{"compound": "Zr3Se", "space_group": "I-4", "system": "(100) surface, 11.0 Å film", "method": "r²SCAN", "surface energy per unit area [J m-2]": 1.68}
{"compound": "Ti5Sn", "space_group": "Cmmm", "system": "(100) surface, 4.0 Å film", "method": "r²SCAN", "surface energy per unit area [J m-2]": 1.73}
{"compound": "(001)-oriented Ag2SrTe2 surface", "space_group": "No. 15", "system": "10.1 Å thick layer", "method": "SevenNet-0 (machine-learned potential)", "surface energy per unit area [J m-2]": 0.15}
{"compound": "(100)-oriented ordered Ta0.125Nb0.875 surface", "space_group": "No. 139", "system": "4.6 Å thick layer", "method": "MACE-MPA-0 (machine-learned potential)", "surface energy per unit area [J m-2]": 2.04}